Computed values

[r2SCAN] Sr2PtGe3 in Fmmm: cell volume per atom = 25 Å3/atom